First-principles data

scalar-relativistic LDA gives an isolated pair of neutral O and F atoms (lowest electronic state found, head-on collision, by centre-of-mass energy) (remark: not checked against measurements) a minimum interatomic separation R_min in a collision at 1 eV of 1.000 Å, a minimum interatomic separation R_min in a collision at 3 eV of 0.961 Å, a minimum interatomic separation R_min in a collision at 10 eV of 0.876 Å, a minimum interatomic separation R_min in a collision at 100 eV of 0.588 Å, a minimum interatomic separation R_min in a collision at 300 eV of 0.4301 Å and a minimum interatomic separation R_min in a collision at 1000 eV of 0.2646 Å.
HSE06 + Boltzmann transport with a constant mean free path gives Pt11Zr9 (I4/m, tetragonal) (r2SCAN structure) (remark: the same calculation in r2SCAN missed its lab check; the mean Hall coefficient's sign depends on the scattering that is assumed) an ordinary low-field Hall coefficient RH for B ∥ a at 295 K (negative for electrons) of 0.654 ×10⁻¹⁰ m³/C, an ordinary Hall coefficient R0 in the low-field limit (T = 295 K, H ∥ c, negative for electrons) of 7.65 ×10⁻¹⁰ m³/C and a low-field ordinary Hall constant at 295 K, averaged over field directions (positive if hole-like) of 2.98 ×10⁻¹⁰ m³/C.
DD-PBE0 gives oxygen vacancy, amorphous InGaZnO4, 270 K/ps cooling (168-atom sample no. 8) (remark: a learned potential made the glass; not checked against measurements; corrected for the glass's own relaxation) an activation energy for long-range migration out of the deepest trap site, charge +2 of 1.27 eV.
r2SCAN meta-GGA gives an In atom (bonded to 5 O at 2.08 to 2.29 Å) in glassy In2O3 (defect-free, quenched sample 1) (remark: such values missed their lab check, which had only other elements; a learned potential made the glass; the sign means little, as η is near 1) a quadrupole coupling constant C_Q of ¹¹⁵In of 109 MHz and an asymmetry parameter η of the electric field gradient tensor of 1.
r²SCAN-D4/SMD//B3LYP-D4 with 12 explicit outer waters predicts that the aqueous equilibrium [MoO2(OH)2(H2O)] + C2H4O3 ⇌ [MoO2(C2H3O3)(OH)(H2O)] + H2O (ligand, in any protonation state: glycolate) (remark: not checked against measurements, and ωB97M-V/SMD's mean absolute error on binding constants is 1.8 log units) has a log_10 K (25 °C) of 6.5.
B2GP-PLYP-D3(BJ)//ωB97X-D3(BJ) predicts that gaseous Mo(tBu)Cl5 (name: (tert-butyl)pentachloromolybdenum) (remark: not checked against measurements; the neutral has a lower form) has an ionisation energy (vertical) of 9.11 eV and an adiabatic ionization energy (rearranged cation) of 6.51 eV.
r2SCAN meta-GGA predicts that the Hf_Si–O_i complex in quartz (silicon(IV) oxide) (P3221, trigonal) (charge -1, C1 symmetry) has an oxygen–silicon bond distance in the defect center of 1.794 Å and a net spin magnetic moment of 1 μ_B.
r2SCAN meta-GGA predicts that a Be_B center in cubic boron monoarsenide (charge -1) has a d_Be–As (4 nearest As) of 2.13 Å and a stretching force constant between beryllium and each of its 4 nearest arsenic atoms of 8.1 eV/Å².
PBEsol ΔSCF on r²SCAN geometries predicts that the Ge_Al–Si_Al complex in sapphire (aluminum(III) oxide) (charge 0, atom: Ge with 6 O at 2.04 to 2.37 Å, part of the defect) (remark: such values missed their lab check) has a ΔEB(Ge 2p) relative to Ge_Al (q = +1) of -2.33 eV.
r²SCAN-D4/SMD//B3LYP-D4 predicts that the Si-O acid hydrolysis step in PSG wet etching by aqueous H3O⁺ (cluster model Si(OH)3-OPO(OH)2) (3 further explicit waters, etchant at 1 mol/L, associative path) (remark: this method missed its lab check; probably too high, as the hydronium must stay beside the bond) has a Gibbs free energy barrier at 25 °C (largest rise from the reactants or any preceding minimum) of 46.6 kJ/mol and a log₁₀(k_TST/s⁻¹) per bond (25 °C, [etchant] = 1 M) of 4.6.
r²SCAN+rVV10 gives a w-AlN(0001) parallel-plate capacitor (RhAl(110) plates, shorted, V = 0) (8 cation planes thick, CsCl-type RhAl strained to fit the film, abrupt single-domain model, planes counted from the interface that the polarization points away from) (remark: not checked against measurements; the electrode is strained by up to 6.4%) a layer-projected DOS at the Fermi energy, cation layer 7 of 0.0044 per eV per cation and a layer-projected DOS at the Fermi energy, cation layer 8 of 0.016 per eV per cation.
r2SCAN meta-GGA gives substitutional N on the O site in amorphous Ga-Zn-O (Ga:Zn = 5:1) (at an O site originally bonded to Ga at 1.86 Å, Ga at 1.89 Å, Ga at 1.98 Å, Fermi level at the conduction band minimum, against ½N2 and ½O2) (remark: a learned potential made the glass; not checked against measurements, and a related check on crystals missed; a single hole may be bound too weakly; one site in one model; may include the glass's own relaxation) a defect formation energy E^f[X^q] for q = 0 of 4.37 eV.